First-principles data

Compound & Symmetry & Theory & Principal component of the electric field gradient at the hafnium site [×10²¹ V/m²] & EFG asymmetry parameter η at the Hf site & Magnitude of the Hf quadrupole coupling constant [MHz] & Highest-frequency Hf NQR line [MHz] & Principal component of the electric field gradient at the zirconium site [×10²¹ V/m²] & EFG asymmetry parameter η at the Zr site \\
\hline
Hf$_2$ZrIn & P4/mmm & r2SCAN meta-GGA & -12.3 & 0.03 & 998 & 214 & -3.97 & 0.00 \\